Crystal  Symmetry  System  Functional  Remark  Isotropic hyperfine parameter a(⁶⁹Ga) [MHz]  Axial hyperfine coupling constant b of ⁶⁹Ga (with A∥ = a + 2b) [MHz]
cubic gallium arsenide  -  O(As)-S(As) pair, charge +1, spin 1/2, about Cs symmetry, nucleus: Ga with 4 As at 2.45 Å, 4.08 Å from the atom with the most spin, mean of 2 alike  HSE06  this charge is never the stable one; the isotropic part lacks core polarization  80.1  6.26
wurtzite gallium nitride  -  Li(Ga)-Mg(Ga) pair, charge -1, spin 1, about Cs symmetry, nucleus: Ga with 4 N at 1.92 to 1.96 Å, 5.13 Å from the atom with the most spin  PBEsol on HSE06 geometries  the isotropic part lacks core polarization  -34.0  1.37
beta-gallium oxide  C2/m, monoclinic  F(O)-Mg(Ga) pair, charge +1, spin 1/2, on the O site with 3 Ga at a mean 1.91 Å and the Ga site with 6 O at a mean 2.00 Å, about C1 symmetry, nucleus: Ga with 4 O at 1.80 to 1.92 Å, 1.92 Å from the atom with the most spin  PBEsol on HSE06 geometries  the isotropic part lacks core polarization  -59.1  1.94